formula & symmetry & method & remark & result \\
\hline
CuCl2·2H2O & Pmna & r2SCAN+rVV10 & - & electron effective mass along the c axis 22 m0; electron effective mass along the a axis 32 m0 \\
C18H12O14Yb2 & P-1 & r2SCAN+rVV10 & - & C24 6.7 GPa; C25 -8.5 GPa; C26 -8.4 GPa; C34 23.5 GPa; C35 -12.5 GPa; C36 9.5 GPa \\
Ag5AlF8 & I-4 & r2SCAN & - & E above hull 146 meV per atom; E_coh 3.59 eV atom⁻¹; density 5.33 g/cm^3 \\
CaBi2S4 & Pnma & r2SCAN+rVV10 & - & C44 13.2 GPa; C55 19.6 GPa; C66 32.4 GPa \\
Sc8C4N & R-3m & r2SCAN & - & L* 70; a* -3; CIE b* 8; C* value in CIELAB color space 9 \\
LiCe3SiS7 & P63 & r2SCAN & - & electron mass m* in the basal (ab) plane 38 m0; electron effective mass along the c axis 20 m0 \\
ordered CeI1.5Cl1.5 & P-6 & HSE06 & - & calculated electronic band gap 3.67 eV \\
RbGaBiH & P3m1 & r2SCAN+rVV10 & - & energy separation ΔE to the next valence band 0.00 eV \\
BaGaSb & P3m1 & r2SCAN+rVV10 & - & shortest Ga–Sb bond length 2.83 angstrom; shortest Ba–Ga bond length 3.26 angstrom \\
Pd2Pt3Al2 & C2/m & r2SCAN & - & average imaginary part of the interband relative permittivity (800–2500 nm) 38 \\
La4ReBr5 & C2/m & r2SCAN+rVV10 & - & average volume of lanthanum atoms by Bader partitioning 24.5 Å^3; average volume of rhenium atoms by Bader partitioning 35.3 Å^3; average volume of bromine atoms by Bader partitioning 40.4 Å^3 \\
RbY(SeO4)2 & P-3m1 & r2SCAN & - & electric field gradient Vzz at Rb -0.35 ×10²¹ V/m²; EFG asymmetry (Rb) 0.00; Rb NQCC (absolute value) 1.12 MHz; position of the highest-frequency peak in the rubidium NQR spectrum 0.562 MHz; electric field gradient Vzz at Y -1.49 ×10²¹ V/m²; EFG asymmetry (Y) 0.00 \\
Y3Al5S12 & Ia-3d & r2SCAN + spin-orbit coupling & - & valence-band spin-splitting energy 0.00 meV; spin-splitting parameter α of the valence band 0.00 eV Å; conduction-band spin splitting 0.00 meV; k-linear conduction-band spin-splitting coefficient 0.00 eV Å \\
Sc4Ru5In & P4/mmm & r2SCAN & metallic, and in good metals electrons carry most of the heat & B/G ratio 2.34; longitudinal speed of sound 5.51 km/s; S-wave velocity VS 2.87 km/s; average sound velocity 3.22 km/s; Debye temperature (ΘD) 377 K; κL,min 0.97 W/m-K \\
Co2HfGa & P4/mmm & r2SCAN & - & ωp 3.72 eV; square root of the mean-square Fermi velocity 5.06 ×10⁵ m/s; ρλ 19.3 ×10⁻¹⁶ Ω m²; smallest principal plasma frequency 3.61 eV; ωp,max 3.95 eV; resistivity scaling figure of merit ρλ for the best axis 15.6 ×10⁻¹⁶ Ω m² \\
Mg4RhSn2 & Cmmm & r2SCAN & - & density of states at the Fermi energy including spin-orbit interaction 0.28 per eV per atom \\
RbNaRu2O8 & P2/c & r2SCAN & - & hole effective mass at 10° from the normal to the ab plane 7.3 m0; hole effective mass mh* at 10° from [100] 16 m0 \\
Sc5HfIn3 & P6_3/mcm & r2SCAN & - & absolute local spin moment on Hf including SOC 0.62 Bohr magnetons; total spin magnetization with SOC 1.50 μB per formula unit \\
C3H4LiN7O & P-1 & r2SCAN+rVV10 & - & O NQCC (absolute value) 6.66 MHz; position of the highest-frequency peak in the oxygen NQR spectrum 1.77 MHz \\
Na2PbMnBr6 & R3 & r2SCAN+U+rVV10 & - & formation enthalpy -1.38 eV atom⁻¹ \\
Mn3FeGe2 & Ibam & r2SCAN & - & Mn 3d contribution to N(EF) in states per eV per Mn atom 0.73; Fe 3d contribution to N(EF) in states per eV per Fe atom 0.75; Ge 4s contribution to N(EF) in states per eV per Ge atom 0.025; Ge 4p contribution to N(EF) in states per eV per Ge atom 0.45 \\
Ag2Pd2RhO6 & C2/m & r2SCAN & - & maximum integrated spin magnetization within an atomic sphere 0.22 Bohr magnetons \\
rutile-type calcium bromide & P4_2/mnm & r2SCAN+rVV10 & - & electron mass m* in the basal (ab) plane 1.2 m0; electron effective mass along the c axis 0.53 m0 \\
thallium metaphosphate (TlPO3) & P-42_1c & r2SCAN & - & ∂Eg/∂p 1.7 meV/GPa; calculated volume deformation potential of the band gap aV -0.05 eV; calculated change in the smallest direct energy gap per unit volumetric strain -0.21 eV; K 27.6 GPa \\